At the B2GP-PLYP-D3(BJ)//ωB97X-D3(BJ) level, the gas-phase dissociative ionization e⁻ + RuCpH → RuCp⁺ + H + 2 e⁻ (remark: not checked against measurements) shows a thermochemical threshold Eth(0 K) of 8.77 eV.